Crystal & Symmetry & Case & Theory & Remark & Result \\
\hline
gaseous FeCp2 & - & name: bis(cyclopentadienyl)iron & binary-encounter-Bethe (BEB) theory on G0W0 levels//ωB97X-D3(BJ) & not checked against measurements & total cross section for ionization by electron impact at 8 eV 0.267 Å²; total cross section for ionization by electron impact at 10 eV 1.28 Å²; total cross section for ionization by electron impact at 12 eV 2.86 Å²; total cross section for ionization by electron impact at 15 eV 6.01 Å²; total cross section for ionization by electron impact at 20 eV 11.9 Å²; total cross section for ionization by electron impact at 30 eV 20.5 Å² \\
AlAs (F-43m) with Sn on 1.56% of the Al sites (3.4×10²⁰ cm⁻³) & - & periodic array of neutral dopants, at the undoped r2SCAN lattice, no spin-orbit coupling & TASK on r2SCAN geometries & the same calculation in HSE06 missed its lab check; dopant states pin the Fermi level, so the carrier count is an estimate & Fermi level position with respect to the valence band edge (E$_{F}$ − E$_{v}$) 2.521 eV \\
exchange reaction IrHF$_{5}$(g) + AlH$_{3}$(g) → IrH$_{2}$F$_{4}$(g) + AlH$_{2}$F(g) & - & - & PBE0-D3(BJ)//ωB97X-D3(BJ) & not checked against measurements; a species has a lower, rearranged form; strong spin-orbit coupling is left out & ΔH$_{r}$(T = 298 K) -312.6 kJ/mol \\
the aqueous reaction SiHF2(SiH3) + S(O)2(OH)(OOH) → SiHF2(OSiH3) + H2SO4 & - & undissociated molecules at 1 mol/L in pure water, no explicit solvent & PBE0-D3(BJ)/SMD//B3LYP-D4 & checked against only a few measurements & free energy of reaction ΔG$_{r}$ (T = 25 °C) -548.7 kJ/mol \\
tungsten-doped cubic-phase SrTiO$_{3}$ (Pm-3m) (W on 3.7% of Ti sites, 6.2×10²⁰ W atoms per cm³) & - & periodic charge-neutral doping, pristine r2SCAN lattice constants, SOC not included & TASK on r2SCAN geometries & not checked against measurements & height of the Fermi level above the conduction band bottom for rigid-band doping of the pure crystal to the same free-electron density 0.150 eV; density of states at the Fermi energy for a rigid-band model of the pristine host with equal electron density 1.6e+22 per eV per cm³ \\
AlSc & Pm-3m & free-standing [111] nanowire (d = 0.58 nm), 8 atoms per unit cell, composition Al$_{4}$Sc$_{4}$, T = 300 K, transport along the wire axis & r²SCAN & not checked against measurements; partly reconstructed from the ideal cut; magnetic here, unlike the bulk, perhaps spuriously & Sharvin conductance at a Fermi-level offset of -0.2 eV 1.67 G₀; Sharvin conductance at a Fermi-level offset of -0.1 eV 1.04 G₀; Sharvin conductance at a Fermi-level offset of +0.1 eV 1.57 G₀; Sharvin conductance at a Fermi-level offset of +0.2 eV 2.52 G₀ \\
amorphous oxide of In and Ga in the atomic ratio 1:2 & - & Ga atom (neighbours O at 1.83, 1.87, 1.89 and 2.24 Å; H at 1.72 Å; nearest metal Ga at 2.85 Å; 1.72 Å from the defect) at an O vacancy holding one H (charge -1; as H on metal; the missing O was bonded to 1 In and 3 Ga; nearest metals Ga at 1.7 Å, Ga at 1.9 Å, Ga at 2.2 Å, In at 2.5 Å and Ga at 3.4 Å) & LAK ΔSCF on r2SCAN geometries & not checked against measurements; a learned potential made the glass; it may ionize in a larger cell; metals trap two of the electrons, and in HSE06 such forms are almost never as stable as charge +1; without the cell's charged background, about 0.2 eV higher per unit of positive charge & ΔBE(Ga 2p) relative to the Ga mean in the defect-free film -0.06 eV \\
amorphous In-Ga-Zn oxide (In:Ga:Zn = 2:3:1) & - & In atom (bonded to 5 O and 1 H; to 6 O without the defect; 2.25 Å from the defect) at an O vacancy holding one H (charge +1; as H on metal; the missing O was bonded to 1 In and 2 Ga; nearest metals Ga at 1.8 Å, In at 2.2 Å, Ga at 2.5 Å, Ga at 3.4 Å and Ga at 3.8 Å) & HSE06 on r2SCAN geometries & such values missed their lab check, which had only other elements; a learned potential made the glass & ¹¹⁵In quadrupolar coupling constant C_Q 151 MHz \\
AlN & P63mc & C on N's site at the threading screw (c-type) dislocation, Burgers vector [0001], line along [0001], lowest core structure found, one defect per 10.0 Å of line & dielectric-dependent r2SCAN hybrid on r2SCAN geometries & the same calculation in r2SCAN missed its lab check in Si & segregation energy to the dislocation for charge state -1, sign chosen so that positive means attraction 1.54 eV \\
GaN & - & V$_\text{Ga}$–Zn$_\text{Ga}$ pair, charge -1, spin 3/2, about C1 symmetry, nucleus: Ga with 4 N at 1.93 to 1.95 Å, 5.16 Å from the atom with the most spin & PBEsol on HSE06 geometries & the sign means little, as η is near 1 & ⁶⁹Ga nuclear quadrupole coupling eQV_zz/h -9.07 MHz \\
exchange reaction WH$_{2}$(O)F$_{2}$(g) + SiH$_{4}$(g) → WH$_{3}$(O)F(g) + SiH$_{3}$F(g) & - & - & PBE0-D3(BJ)//ωB97X-D3(BJ) (ωB97X-V for some structures) & not checked against measurements & enthalpy barrier at 298 K with respect to the free reactants on the singlet potential energy surface 32.6 kJ/mol \\
rhombohedral TiBaO$_{3}$ & - & Ca$_\text{Ti}$ defect, Δμ$_{i}$ = 0 for all elements, relative to the elemental phases & HSE & a hybrid suits this metal reservoir poorly; not checked against measurements & defect formation energy at mid-gap 3.38 eV; thermodynamically stable charge state at E$_{F}$ = E$_{VBM}$ + E$_{g}$/2 -2 e; defect formation energy ΔH$_{D}$,q (q = 0, E$_{F}$ = E$_{V}$) 5.66 eV; defect formation energy ΔH$_{D}$,q (q = -2, E$_{F}$ = E$_{V}$) 7.54 eV \\
Sb$_{2}$Te$_{3}$ & - & Te primary knock-on atom (PKA), tetradymite, 3 × Sb coordination, 140-atom box at 0 K, r2SCAN+rVV10 equilibrium lattice, recoil about 3° off [10-10] and 64° off a bond, impact parameter 1.8 Å to the Sb atom 4.9 Å downstream, one 8.29 eV trajectory & r2SCAN molecular dynamics & - & time to peak potential energy 210.4 fs; distance between the recoiling atom and its original site at the time of maximum PE 3.55 Å; shortest Sb-Sb interatomic distance in the supercell during the trajectory 3.78 Å; shortest Sb-Te interatomic distance in the supercell during the trajectory 2.55 Å; shortest Te-Te interatomic distance in the supercell during the trajectory 2.60 Å \\
wurtzite AlN with Li on 4.17% of the cation sites and Ta on 4.17% of the cation sites & - & stress-free, one quasi-random Al44Li2Ta2N48 cell, uniform polarization reversal through the layered hexagonal structure & r2SCAN+rVV10 & - & volume per cation at the transition state 19.92 Å³; c/a ratio in the transition-state geometry 1.302; theoretical band gap (at the transition state) 2.16 eV \\
dissociation of adsorbed CH$_{3}$CHCHC(CH$_{3}$)O into CH$_{3}$CCHC(CH$_{3}$)O* and H* on Al-terminated Ni$_{2}$Al$_{3}$(10-11) & - & - & rev-vdW-DF2 & not checked against measurements & energy of reaction with all species adsorbed separately 0.42 eV \\
polar orthorhombic (Pca21) HfO$_{2}$ with Mg on 6.25% of the cation sites and compensating vacancies on 3.12% of the O sites & - & (001) epitaxial film, biaxial strain of -2%, alloy modelled by one Hf$_{30}$Mg$_{2}$O$_{62}$ SQS, spatially uniform switching via a tetragonal structure & r2SCAN+rVV10 & not checked against measurements; the tetragonal structure is distorted & polarization switching barrier 47.9 meV per formula unit; relative energy of the reversed state (initial state = 0, dopants not redistributed) 8.5 meV per formula unit; P$_{sp}$ (half the switching charge along c) 50.9 μC/cm² \\
short-circuited TiN(111)/Al$_{0.67}$Sc$_{0.33}$N(0001)/TiN(111) capacitor with a wurtzite film and Ti-terminated electrodes & - & thickness 8 cation planes, minority-cation zigzag chains, B1 TiN at the film's in-plane lattice, abrupt single-domain model, top electrode's interfacial metal atoms all swapped for Ru, P pointing down, away from the top interface & r2SCAN+rVV10 & not checked against measurements; the electrode is strained by up to 5.6%; an electrode reconstructed & normal component of the electric field within the film (negative if directed against the polarisation) -0.2 MV/cm \\
amorphous In-Zn oxide (In:Zn = 1:2) & - & O atom (bonded to 1 In and 3 Zn; 3.08 Å from the defect) at an O vacancy (charge +2; the missing O was bonded to 4 Zn; nearest metals Zn at 2.0 Å, Zn at 2.4 Å, Zn at 2.8 Å, Zn at 2.8 Å and Zn at 3.1 Å) & r²SCAN & not checked against measurements; a learned potential made the glass; includes a lasting rearrangement of the glass; without the cell's charged background, about 0.2 eV higher per unit of positive charge; with the core hole its sign may differ & O 1s XPS binding energy shift (initial-state approximation) referenced to the mean of all O sites in the defect-free film 0.86 eV; initial-state O 1s core-level binding energy shift relative to the same atom in the defect-free structure 0.59 eV \\
amorphous oxide of In and Ga in the atomic ratio 2:1 & - & Ga atom (bonded to 4 O; 3.32 Å from the defect) at interstitial H (charge -1; as a hydroxyl; nearest metals In at 2.4 Å, In at 2.5 Å, In at 2.5 Å, In at 2.9 Å and Ga at 3.2 Å) & HSE06 on r2SCAN geometries & such values missed their lab check; a learned potential made the glass; it may ionize in a larger cell; metals trap two of the electrons, and in HSE06 such forms are almost never as stable as charge +1; includes a lasting rearrangement of the glass & ⁷¹Ga quadrupole coupling constant (C_Q) 21.3 MHz \\
baddeleyite (ZrO$_{2}$) & - & Si$_\text{Zr}$–La$_\text{Zr}$ pair, charge 0, spin 1/2, about C1 symmetry, nucleus: O with 1 O at 2.13 Å and 3 Zr at 2.19 to 2.27 Å, with the most spin & PBEsol on HSE06 geometries & a lower, rearranged state exists & ¹⁷O hyperfine coupling (A$_{xx}$ + A$_{yy}$ + A$_{zz}$)/3 -42.2 MHz; anisotropic ¹⁷O hyperfine coupling constant b (A∥ = a + 2b) -90.5 MHz; C$_{Q}$(¹⁷O) -9.00 MHz; Voronoi spin population of the atom 0.589 electrons \\
SiC & F-43m & Li_i at the Si-terminated core of the Lomer dislocation, Burgers vector 1/2⟨110⟩, line along ⟨110⟩, glide plane (001), core structure: 5/7 ring, one defect per 12.3 Å of line & HSE06 on r2SCAN geometries & not checked against measurements; the crystal between the cell's cores is strongly sheared & thermodynamically stable defect charge state at the core, midgap Fermi level 1 e; equilibrium charge state q in the bulk for E$_{F}$ = E$_{VBM}$ + E$_{g}$/2 1 e \\
N dopant at the O site of amorphous In-Ga-O with cation ratio In:Ga = 1:5 & - & at the oxygen site whose three bonds to gallium measured 1.84, 1.91 and 1.95 Å before defect formation & r²SCAN & a learned potential made the glass; not checked against measurements, and a related check on crystals missed; a single hole may be bound too weakly; one site in one model & (+/0) thermodynamic transition level below the conduction band edge 1.36 eV; (0/-) thermodynamic transition level below the conduction band edge 1.01 eV; (+/0) thermodynamic transition level above the valence band edge 0.59 eV; (0/-) thermodynamic transition level above the valence band edge 0.94 eV \\
InGaZnO4 (R3m) with I on 6.25% of the O sites (3.1×10²¹ cm⁻³) & - & crystal with Ga and Zn in separate layers, periodic array of neutral dopants, site beside 1 Ga and 3 Zn, at the undoped r2SCAN lattice, no spin-orbit coupling & HSE06 on r2SCAN geometries & not checked against measurements & theoretical E$_{C}$ − E$_{V}$ of the undoped host 2.996 eV \\
solution-phase (water) cleavage of Si-H in cluster SiH(GeH$_{3}$)$_{2}$-H representing SiGe, by H2O aided by NH$_{3}$ & - & 3 extra explicit H2O, [etchant] = 1 M, associative alternative to the lowest pathway found & PBE0-D3(BJ)/SMD//B3LYP-D4 & this method missed its lab check & ΔG‡(25 °C, largest rise from reactants or any earlier minimum) 93.4 kJ/mol \\
fluorite CaF$_{2}$ & - & diffusion of interstitial O, path: the lowest for long-range travel, charge 0 & r²SCAN & a rival form or path lies close; not checked against measurements & diffusion barrier at -1.5% volume change under isotropic (hydrostatic) strain 0.397 eV; diffusion barrier at +1.5% volume change under isotropic (hydrostatic) strain 0.292 eV; minimum hopping barrier among orientations at ε$_{biaxial}$ = -2% in the (001) plane 0.399 eV; minimum hopping barrier among orientations at ε$_{biaxial}$ = +2% in the (001) plane 0.225 eV; migration energy at -1% strain under uniaxial stress along [110], most favorable orientation 0.338 eV; migration energy at +1% strain under uniaxial stress along [110], most favorable orientation 0.323 eV \\
pristine (010) facet of Pnma NiSi (smallest lattice constant b) & - & Cl atom (bonded to Al, and to Ni of the surface) of intact adsorbed AlMeCl2, surface concentration Γ = 0.89 nm⁻² & r2SCAN ΔSCF on r2SCAN+rVV10 geometries & its lab check passed, but had no case like this; the thin slab distorts; the surface is metastable, as it has a lower form; at best metastable, as a reacted form is lower & E$_{B}$(Cl 2p3/2) (E$_{F}$ = 0, calibrated to one experimental line) 198.95 eV \\
aqueous [Fe(C$_{7}$H$_{4}$O$_{3}$)(H$_{2}$O)$_{4}$]⁺ ion & - & octahedral, sextet, ligand bound by 1 carboxyl O and 1 phenolic O; ligand, in any protonation state: salicylate & ωB97M-V/SMD//B3LYP-D4 with no outer waters & - & HOMO level -8.539 eV; orbital energy of the possibly diffuse LUMO -1.652 eV; continuum-model energy of solvation -394.0 kJ/mol; dipole moment μ about the centre of mass 18.73 D \\
InP & F-43m & interstitial Li at the P core of the 30° Shockley partial, Burgers vector 1/6⟨112⟩, line along ⟨110⟩, glide plane (111), core structure: glide set, with its core atoms paired along the line, one defect per 16.7 Å of line & r²SCAN & this method missed its lab check in Si; only the best place tried, as it's hardly bound or is repelled; includes the potential of a charged line, which depends on the cell & segregation energy to the dislocation for charge state +1, sign chosen so that positive means attraction -0.04 eV \\
Cu$_{2}$O & Pn-3m & H$_\text{i}$–N$_\text{O}$ pair, charge 0, Cs symmetry, local vibrational mode: the 2nd highest of 5, a bend or wag of H across its bond to N & r²SCAN & the structure may be metastable in r2SCAN & ν$_{harm}$(¹⁵N) − ν$_{harm}$(¹⁴N) for isotopic substitution of the defect N -0.8 cm-1 \\
the third transition state in the aqueous cleavage of the Si-O bond of Si(OSiH3)F2-OSiH3 (a cluster model of SiO2) by HF2⁻ & - & 2 further explicit waters, etchant at 1 mol/L, associative path; at this point: H transfer & ωB97M-V/SMD//B3LYP-D4 & - & WBI of the Si–O bond to the leaving group 0.46; q$_{IAO}$(central Si) 1.95 e; partial charge on the leaving oxygen from intrinsic atomic orbital analysis -0.94 e \\
AsGaIn≡As• defect near the interface of Al$_{2}$O$_{3}$ on As-ended In$_{0.5}$Ga$_{0.5}$As(001) & - & 1.4 Å into the In0.5Ga0.5As from interface 2, the lower As-terminated (001) face of In0.5Ga0.5As against Al2O3, total charge 0, reaction: among the atoms of As-H + HF, a step that breaks As-H, As-H and Al-F and forms As-F and H-H & r2SCAN+rVV10 & one path at one site in one model; the end is hardly a minimum; not checked against measurements & FS energy vs. lone neutral passivated center and HF(g) 0.29 eV \\
AlCo & Pm-3m & pure shear stress on the (110) plane in the [001] direction & RPBE & - & shear stress (true) at 21% applied shear strain 19.4 GPa; shear stress (true) at 24.5% applied shear strain 20.1 GPa; shear stress (true) at 28% applied shear strain 20.2 GPa; shear stress (true) at 31.5% applied shear strain 19.7 GPa \\